## Ba2NiCu3Si2 in P3m1, no. 156
r2SCAN+rVV10 results
volume: 20.5 Å³ per atom

## RbCuMnTe2 in I-4m2
HSE06 results
largest spin moment on one atom: 4.433 μB

## UO3 in Pm-3m, no. 221
PBEsol results
formation energy: -3.03 eV per atom
expt.: formation enthalpy -291.5 kcal/mol (δ, cubic, 298 K)

## Sc4FeIr in P4/mmm
WC results
remark: doubtful: it includes the strain energy of another functional's geometry
formation energy: -0.41 eV per atom

## NbInF3 in Pm-3m, no. 221
PBEsol results
remark: doubtful: the cell is unstable against strain in DFT
elastic constant C11: 147.7 GPa
elastic constant C12: 70.32 GPa
elastic constant C44: -29.10 GPa

## LaRu2Zn2C in P4/mmm
HSE06 results
theoretical band gap: 0.00 eV

## Zr2HfS2Se4 in P3m1, no. 156
rev-vdW-DF2 results
volume: 24.1 Å³ per atom

## ordered Rb0.25K1.75O in Imm2, no. 44
MACE-MPA-0 (machine-learned potential) results
remark: without LO-TO splitting
highest zone-center phonon: 285 cm⁻¹

## C13H11Br2N2Sb in Cm, no. 8, (001) plane strained biaxially by +1%
r²SCAN results
longest distance from N to its first shell of neighbours: 1.354 Å

## TiCoSi in Pnma, -2% uniaxial strain along [100]
r²SCAN results
reflectance at 589 nm: 55.36 %
refractive index at 589 nm: 3.666
extinction coefficient at 589 nm: 3.328
refractive index at 193 nm: 1.698
extinction coefficient at 193 nm: 1.898

## Pd2In3 in P-3m1, +2.4% biaxial strain in the (0001) plane, other dimensions held
r²SCAN results
remark: doubtful
energy relative to the unstrained cell: 15.45 meV/atom

## FeNb2S6 in Cc, no. 9
PET-OMat-S (machine-learned potential) results
remark: doubtful: it includes the strain energy of another functional's geometry
energy relative to the Cm order with 67% unlike pairs: 8.560 meV/atom